Computed values

CdSn3Se4 [P4/mmm] was studied in DFT (LDA), where its lowest optical phonon frequency at Γ (imaginary shown as negative) equals 26.30 cm-1. Sc2HfIr2 [P-3m1] (+2.25% [11-20] uniaxial strain) was studied in DFT (r2SCAN), where its V/N equals 19.8 A^3/atom. Pd2CoAu [P4/mmm] was studied in DFT (r2SCAN), where its V/N equals 14.8 A^3/atom. Within DFT (LDA), KBaTi2O6 [Pmm2] (remark: doubtful) is found to have a density of states N(E) averaged over approximately EF ± 0.2 eV of 0.527 states/eV per atom.